Simulation summary

Ge-N cleavage by aqueous HF₂⁻ etchant on surface-oxidized Ge nitride (surface cluster model GeF₃-NH₂), with 3 extra explicit water molecules and 1 M etchant, via an associative route / r2SCAN-D4/SMD//B3LYP-D4 (remark: this method missed its lab check; the change with temperature is unreliable; another path, with a much lower barrier, may be taken instead) / log10 of the Eyring rate per bond in s⁻¹ (80 °C, 1 mol/L of etchant) 2.7
interstitial O near the interface of amorphous Al2O3 on amorphous SiO2, 0.5 Å into the amorphous Al2O3 from interface 2, bonded to 1 O + 1 Si at charge +1, bonded to 1 Al + 1 Si at charge -2 / HSE06 (remark: one site in one model; the defect moves or rebonds away from this site; this method missed its lab check; includes rebonding) / mass-weighted displacement ΔQ between the charge states (0/-1) 4.7 amu^½ Å
HCHO* → HCO* + H* on Mo(110) already carrying 1.7 × 10¹⁴ C₆H₆/cm², cell cross-section 1.75 nm^2 / harmonic transition-state theory on RPBE//rev-vdW-DF2 (remark: any barrier to entering the layer is left out) / log10 of the reaction probability per collision from the gas (300 °C, if the layer doesn't block it) 0.0
MeOH adsorbed on TiN(111), with a full layer of F in the places of the next N, undissociated, 1.08 molecules/nm² / r2SCAN+rVV10 (remark: an idealized termination) / net Bader charge on the adsorbate 0.02 e / work function change on adsorption -0.38 eV
magnesium oxide, Ti(Mg)–Hᵢ pair, charge -1, spin 1, about C3v symmetry, nucleus: Mg with 1 H at 1.79 Å and 6 O at 2.12 to 2.24 Å, 2.84 Å from the atom with the most spin, mean of 3 alike / DD-PBE0 on HSE06 geometries / quadrupole coupling eQVzz/h of ²⁵Mg -5.80 MHz / net spin on the atom (in its Voronoi cell) 0.010 electrons
monoclinic hafnia, Si(Hf)–Si(Hf) pair, spin magnetic moments of 0 and 1 μB in charge states 0 and -1, respectively / HISS (remark: one charge is never the lowest (negative U); one vibration describes it poorly; from an extrapolated curve; such barriers missed their lab check, and real ones can be far lower) / classical capture barrier from the configuration-coordinate curves (electron capture at charge 0) 0.60 eV / Marcus capture barrier (electron capture at charge 0) 0.29 eV
La-doped tetragonal HfO₂ (P42/nmc, 12.5% cation substitution, 3.12% of O sites vacant for charge compensation) with dopants sequentially filling adjacent cation planes perpendicular to the b axis of the polar phase, Hf₂₈La₄O₆₂ supercell, zero stress / r2SCAN+rVV10 (remark: the tetragonal cell is distorted, and is tetragonal only on average) / density 9.953 g/cm³ / effective polar phonon frequency 249 cm-1
amorphous silicon oxycarbide with 9% C and no H (modelled as Si42C10O64), reaction Si-C + H2S → Si-SH + H-C of one molecule with one Si-C bond, at one 2.05 Å bond picked for a low transition state, with the attacked Si bonded to 2 O and 2 C, and the leaving C to 4 Si at angles of 100°, 101° and 113° to the bond / r2SCAN on r2SCAN+rVV10 geometries (remark: barely checked against measurements; the glass is a bond-switching model; probably about 0.2 eV too low, to judge by coupled cluster on molecules) / transition-state energy (relative to the free gas and the empty glass) 1.88 eV / activation barrier (from the molecule's lowest state beside the bond) 2.04 eV
amorphous Ga-Zn oxide (Ga:Zn = 1:1), 36 Ga atoms, defect-free, quenched sample 6 / r²SCAN (remark: such values missed their lab check; a learned potential made the glass) / mean size of the quadrupole coupling C_Q of ⁷¹Ga (over all) 15.0 MHz / mean size of the quadrupole coupling C_Q of ⁷¹Ga (over the 32 bonded to 4 O) 15.2 MHz / mean size of the quadrupole coupling C_Q of ⁷¹Ga (over the 4 bonded to 5 O) 13.5 MHz
rutile tin dioxide in P4₂/mnm, Ag(Sn), spin magnetic moments of 1 and 2 μB in charge states 0 and -1, respectively / DD-r2SCAN + one-dimensional multiphonon theory with HSE06 coupling (remark: from an extrapolated curve; other routes probably dominate; such values missed their lab check badly, and real capture can be far faster) / direct multiphonon capture cross-section at 300 K (hole capture at charge -1) 4.8e-21 cm²
reaction Mo((CH3)3CNH)((CH3)3CN)N* + H* → Mo((CH3)3CN)N* + (CH3)3CNH2* on Mo/N-terminated β-Mo2N(001) / r2SCAN+rVV10//rev-vdW-DF2 (remark: the same calculation in rev-vdW-DF2 missed its lab check; the barrier may be far too high, as the path may not begin at the reactant's lowest pose; only an estimate, as no saddle converged) / activation barrier from the separately adsorbed reactants 2.05 eV
GaP (F-43m) with Si replacing 1.56% of the P atoms (3.9×10²⁰ cm⁻³), without spin-orbit coupling, periodic arrangement of neutral dopant atoms, undoped bulk r2SCAN cell dimensions / LAK on r2SCAN geometries (remark: not checked against measurements) / band velocity relative to the undoped band's (corrected for the array's band folding, at the Fermi surface) 0.89 / spectral weight kept by the unfolded band (at the Fermi surface) 74 % / share of the band on Si (at the Fermi surface) 6.8 % / share of the band on the replaced atom before doping (at the Fermi surface) 1.1 %
adsorbed NH₂ on the (100) surface of iridium, cell cross-section 1.19 nm^2 / rev-vdW-DF2 / work function (0.8 per nm²) 5.34 eV / mean Bader charge per adsorbate (0.8 per nm²) -0.20 e / work function (3.4 per nm²) 4.14 eV / mean Bader charge per adsorbate (3.4 per nm²) -0.23 e / work function (5.0 per nm²) 3.50 eV / mean Bader charge per adsorbate (5.0 per nm²) -0.26 e
SiI adsorbed on Ni/Si-terminated NiSi(111) precovered with 13.0 O per nm², 1.16 nm² cell / rev-vdW-DF2 (remark: the surface itself rearranges; the layer rearranges into a lower form than its reference; an adsorbed state may be short-lived; the layer has a lower arrangement that the search missed; may include a further rebuilding of the surface) / shortest bond from adsorbate Si to surface Si 2.32 Å / shortest bond from adsorbate Si to surface Ni 2.33 Å / Si-I bond length within the adsorbate 2.44 Å
adsorbate-free RuO₂(110), ordered monolayer of the alcohol C4H10O (R-OH → RO* + H*, R = butyl, H* on a surface anion) / optB88-vdW on rev-vdW-DF2 geometries (remark: not checked against measurements; r2SCAN+rVV10's magnetism here may be an artefact; a small difference, which magnifies errors; at one density or more, protons moved, so the layer isn't quite the equation's product; at one density or more, without spin, though the layer may be magnetic) / reaction energy per added molecule (on going from 3.40 to 5.10 per nm², negative if favourable) -1.6 eV
h-boron nitride, Al(B)–O(N) pair, expt. lattice, Q = 0, spin state S = 1/2, point symmetry ≈ Cs / DD-PBE0 on HSE06 geometries / net spin on all the Al atoms 0.27 electrons / net spin on all the B atoms 0.42 electrons / net spin on all the N atoms 0.26 electrons / net spin on all the O atoms 0.06 electrons
palladium silicide in P6̄2m, vacancy-mediated migration of W, substitutional on the Pd site, paired with a Pd vacancy, chemical potentials limited by the elemental phases or spontaneous vacancy formation, competing compounds neglected / PBEsol on r2SCAN geometries (remark: the same calculation in r2SCAN missed its lab check; diffusion in real samples may be far faster) / activation energy of diffusion with equilibrium vacancies (Pd-rich) 3.20 eV / activation energy of diffusion with equilibrium vacancies (Si-rich) 2.06 eV
F on O's site in amorphous InGaZnO4 of low density (4.75 g/cm³), at an O site originally bonded to Zn at 1.95 Å, Zn at 2.00 Å, Zn at 2.05 Å, In at 2.06 Å / r²SCAN (remark: a learned potential made the glass; not checked against measurements; one site in one model) / Fermi level, counted upwards from the conduction band minimum, at which the ion takes two electrons and parts into a neutral O vacancy and a distant ion (charge +1) 0.67 eV
B-niobium(V) oxide, B(O), site 8f (2 Nb, ⟨d⟩ = 1.94 Å), chemical potentials of the pure elements / HSE06 (remark: a lower state may be missing; an unsure finite-size correction; not checked against measurements) / formation energy with Fermi level in mid gap -2.86 eV / most stable charge with Fermi level in mid gap 5 e / formation energy with Fermi level at valence band top (charge +5) -13.07 eV
zinc-blende SiGe in F-43m, Pt on Si's site, an ordered alloy, charge +1, spin 1/2, about C3v symmetry, nucleus: Ge with 4 Si at 2.40 Å, 6.01 Å from the atom with the most spin, mean of 3 alike / r2SCAN on HSE06 geometries (remark: sensitive to the k-mesh; the isotropic part lacks core polarization) / isotropic ⁷³Ge hyperfine coupling a -8.13 MHz / axial ⁷³Ge hyperfine coupling b (A∥ = a + 2b) -1.77 MHz
amorphous gallium-zinc oxide (1:2 Ga:Zn), Zn atom (bonded to 4 O at 1.95 to 2.02 Å), melt-quench model no. 6, without defects / HSE06 on r2SCAN geometries (remark: such values missed their lab check; a learned potential made the glass) / quadrupole coupling C_Q of ⁶⁷Zn 22.1 MHz
non-crystalline In–Ga–Zn oxide with [In]:[Ga]:[Zn] = 2:1:3, O atom (bonded to 2 In and 2 Zn at 1.93 to 2.19 Å), melt-quench model no. 7, without defects / HSE06 on r2SCAN geometries (remark: such values missed their lab check; a learned potential made the glass; the sign means little, as η is near 1) / quadrupole coupling C_Q of ¹⁷O 2.50 MHz
amorphous Ga-Zn oxide (Ga:Zn = 5:1), O atom (bonded to 3 Ga; 2.50 Å from the defect) (the lower in shift of 2 such) at an O vacancy holding two H (charge +2; as one H on metal and a hydroxyl; the missing O was bonded to 3 Ga; nearest metals Ga at 1.8 Å, Ga at 2.0 Å, Ga at 2.2 Å, Ga at 3.1 Å and Zn at 3.6 Å) / r²SCAN (remark: not checked against measurements; a learned potential made the glass; without the cell's charged background, about 0.2 eV higher per unit of positive charge; with the core hole its sign may differ) / initial-state O 1s binding-energy shift (relative to its element's mean in the defect-free film) -0.14 eV / initial-state O 1s binding-energy shift (relative to the same atom without the defect) 0.16 eV
bare Cu(111), surface Cu atom (bonded to 9 Cu, and to Hf of the adsorbate; 0.1 Å above the adsorbate-free surface's top heavy atom) beside intact adsorbed Hf(NEtMe)4, coverage 0.67 per nm² / r2SCAN ΔSCF on r2SCAN+rVV10 geometries (remark: its lab check passed, but had no case like this) / core-level Cu 2p3/2 binding energy (from the Fermi level, calibrated to one measured line) 932.63 eV / core-level Cu 2p3/2 binding-energy shift (relative to the substrate's own line) -0.17 eV / initial-state part of the Cu 2p3/2 shift (relative to the substrate's own line) -0.25 eV / final-state (screening) part of the Cu 2p3/2 shift (relative to the substrate's own line) 0.08 eV
amorphous indium-zinc oxide (1:3 In:Zn), Zn atom (bonded to 4 O; 3.53 Å from the defect) at two interstitial H from a split H2 (charge 0; as one H on metal and a hydroxyl; the metals nearest to either H are Zn at 1.6 Å, Zn at 1.7 Å, Zn at 2.5 Å, Zn at 2.5 Å and In at 2.7 Å) / r²SCAN (remark: not checked against measurements; a learned potential made the glass; includes a lasting rearrangement of the glass; with the core hole its sign may differ) / initial-state Zn 1s binding-energy shift (relative to its element's mean in the defect-free film) 0.05 eV / initial-state Zn 1s binding-energy shift (relative to the same atom without the defect) -0.15 eV
a Ge dangling bond (backed by three Si) near the interface of SiO2 on relaxed Si0.75Ge0.25(001), 0.5 Å into the Si0.75Ge0.25 from interface 2, total charge 0, reaction: Ge• + H2 → Ge-H + H / LC-ωPBE (remark: one path at one site in one model; the same calculation in HSE06 missed its lab check) / reaction energy from separated reactants to separated products 1.11 eV
ordered Hf₀.₅Zr₀.₅O₂ in Pc, F(O)–Mg(Hf) pair, polar orthorhombic phase, Hf and Zr in alternate (001) planes, charge 0, spin 1/2, on the O site with 1 Hf and 2 Zr at a mean 2.11 Å, about C1 symmetry, nucleus: Hf with 7 O at 2.02 to 2.26 Å, 2.26 Å from the atom with the most spin / PBEsol on HSE06 geometries (remark: this charge is never the stable one; the isotropic part lacks core polarization) / isotropic ¹⁷⁷Hf hyperfine coupling a -12.4 MHz / axial ¹⁷⁷Hf hyperfine coupling b (A∥ = a + 2b) -0.33 MHz
gaseous ZnEt(NEtMe), name: ethyl(ethylmethylamido)zinc / G0W0@ωB97X-D3(BJ)//ωB97X-D3(BJ) (remark: not checked against measurements) / binding energy of occupied level 2 (counted from the highest, with levels of like energy grouped) 9.6 eV / binding energy of occupied level 3 (counted from the highest, with levels of like energy grouped) 11.3 eV / binding energy of occupied level 4 (counted from the highest, with levels of like energy grouped) 12.3 eV / binding energy of occupied level 5 (counted from the highest, with levels of like energy grouped) 12.3 eV / binding energy of occupied level 6 (counted from the highest, with levels of like energy grouped) 12.5 eV / binding energy of occupied level 7 (counted from the highest, with levels of like energy grouped) 12.7 eV
hafnium silicate in I4₁/amd, P(Si)–Ti(Hf) pair, charge 0, spin 1/2, about C2v symmetry, nucleus: P with 4 O at 1.52 to 1.56 Å, part of the defect, 3.22 Å from the atom with the most spin / HSE06 (remark: the isotropic part lacks core polarization) / isotropic ³¹P hyperfine coupling a -0.58 MHz / axial ³¹P hyperfine coupling b (A∥ = a + 2b) -0.96 MHz
ordered GeSe₀.₂₅S₀.₇₅ in P1̄, Cᵢ, atomically ordered alloy / r2SCAN+rVV10 (remark: the spin is unsure; a lower state may be missing) / unpaired electrons (charge +2) 0.0 / unpaired electrons (charge +1) 1 / unpaired electrons (charge 0) 0.0 / unpaired electrons (charge -1) 1 / unpaired electrons (charge -2) 0.0 / local moment on the C atom (charge +1, in its PAW sphere) 0.14 μB
binding of neutral C₁₀H₁₆N₂O₈ to [Sn(OH)₄(H₂O)₂] in water yielding [Sn(C₁₀H₁₂N₂O₈)(H₂O)₂] and 4 H₂O, ligand, in any protonation state: ethylenediaminetetraacetate / ωB97M-V/C-PCM//B3LYP-D4 with no outer waters (remark: not checked against measurements, and ωB97M-V/SMD's mean absolute error on binding constants is 9.3 log units) / log10 of the equilibrium constant at 25 °C 28.8
amorphous In-Ga-Zn oxide (In:Ga:Zn = 5:1:6), O atom (bonded to 2 In and 2 Zn at 1.95 to 2.31 Å), defect-free, quenched sample 6 / r²SCAN (remark: such values missed their lab check; a learned potential made the glass) / quadrupole coupling C_Q of ¹⁷O -2.93 MHz / field-gradient asymmetry η 0.82